SnC in Fm-3m, (001) surface, 4.7 Å film by PBE+SOC (remark: doubtful) → DOS near E_F (about ±0.2 eV) 0.656 states/eV per atom
Ga2Al2AsP3 in Fmm2 by DFT-PBEsol → average distance d_avg from As to the 4 nearest atoms 2.438 Å
cubic SnTe, (001) facet, 6.3-Å-thick slab by SCAN (remark: doubtful: it includes the strain energy of another functional's geometry) → surface energy per unit area 0.16 J m⁻²
InGa2Al2As5 in Imm2, (010) facet, 4.0-Å-thick slab by TPSS (remark: doubtful: it includes the strain energy of another functional's geometry) → surface energy per unit area 0.48 J m⁻²
α-ThSi2-type LaSi2, Sr replacing La (Sr_La), 1 out of 10 by DFT-PBE → DOS near E_F (about ±0.4 eV) 0.450 states/eV per atom
SrNi2As2 in I4/mmm, (101) facet, 3.9-Å-thick slab by DFT-PBE → electron affinity (EA) 4.50 eV
Hg2SeTe in P3m1, neutral Se-on-Hg antisite (next to 1 Se and 3 Te), 36-atom cell, from the pure elements by DFT-PBEsol → E_f 1.38 eV
YInAl2O6 in R3 by DFT-PBEsol → calculated band gap 3.37 eV